{"formula": "La3Mg2Pd2Si4", "sg": "Immm", "xc": "DFT-r2SCAN", "bulk modulus B_0 [GPa]": 85}
{"formula": "ScRhIrAl", "sg": "F-43m, no. 216", "xc": "DFT-r2SCAN", "bulk modulus B_0 [GPa]": 196}
{"formula": "TmCd3", "sg": "Cmcm, no. 63", "xc": "DFT-r2SCAN", "bulk modulus B_0 [GPa]": 66}
{"formula": "Ca2Ir2Sn", "sg": "Immm, no. 71", "xc": "DFT-r2SCAN", "bulk modulus B_0 [GPa]": 95}
{"formula": "MoSi", "sg": "P4/nmm, no. 129", "xc": "DFT-r2SCAN", "bulk modulus B_0 [GPa]": 234}
{"formula": "half-Heusler HoAuSn", "xc": "DFT-r2SCAN", "bulk modulus B_0 [GPa]": 93}
{"formula": "ScCoCu", "sg": "Imma, no. 74", "xc": "DFT-r2SCAN", "bulk modulus B_0 [GPa]": 126}
{"formula": "Sr3Cu8Sn4", "sg": "P63mc", "xc": "DFT-r2SCAN", "bulk modulus B_0 [GPa]": 68}
{"formula": "PdAg2Zn9", "sg": "P-1, no. 2", "xc": "DFT-r2SCAN", "bulk modulus B_0 [GPa]": 109}
{"formula": "MgScZr2N4", "sg": "Imma", "xc": "DFT-r2SCAN", "bulk modulus B_0 [GPa]": 215}
{"formula": "CdSb2", "sg": "I4_122, no. 98", "xc": "r2SCAN+rVV10", "bulk modulus B_0 [GPa]": 36}
{"formula": "C8H14O12Sr2", "sg": "P2_1/c, no. 14", "xc": "r2SCAN+rVV10", "bulk modulus B_0 [GPa]": 41}
{"formula": "Nb3WCr8", "sg": "P3m1, no. 156", "xc": "DFT-r2SCAN", "bulk modulus B_0 [GPa]": 201}
{"formula": "Y3RuSn3", "sg": "C2/m", "xc": "DFT-r2SCAN", "bulk modulus B_0 [GPa]": 81}
{"formula": "Sc4CoPt2", "sg": "R-3m", "xc": "DFT-r2SCAN", "bulk modulus B_0 [GPa]": 111}
{"formula": "Ba6Sb2PN", "sg": "P2_1/c, no. 14", "xc": "r2SCAN+rVV10", "bulk modulus B_0 [GPa]": 34}